Computed values

Ga$_{5}$NPAs$_{3}$ (No. 44) was studied in MACE-MPA-0+D3(BJ) (machine-learned potential), where its bulk elastic modulus equals 81 GPa.
Within DFT-PBEsol, a (001)-oriented surface of scheelite LiYF$_{4}$ (13.3 Å film) is found to have a VBM depth below vacuum of 8.80 eV.
Within DFT-PBEsol, a neutral Ba interstitial in Ba3Ti2InO9 (P-3m1) (30-atom cell) is found to have a M$_{tot}$ per cell of 0.000 μ_B and a highest spin magnetic moment among all atomic sites of 0.000 μ_B.
Ge substituting for Al (site 2 of 2) in In3GaAl2As6 (Pm) (1 in 4) was studied in DFT-PBEsol, where its computed occupied-unoccupied gap equals 0.000 eV.